First-principles data

amorphous In-Zn oxide (In:Zn = 2:1), Zn atom (neighbours O at 2.03, 2.07, 2.19 and 2.21 Å; H at 1.65 Å; nearest metal Zn at 3.07 Å; 1.65 Å from the defect) at two interstitial H from a split H2 (charge 0; as one H on metal and a hydroxyl; the metals nearest to either H are Zn at 1.6 Å, Zn at 2.4 Å, In at 2.5 Å, Zn at 2.6 Å and In at 2.7 Å)
functional: r2SCAN
remark: such values missed their lab check; a learned potential made the glass
⁶⁷Zn quadrupole coupling constant (C_Q): 14.9 MHz
quadrupolar asymmetry: 0.78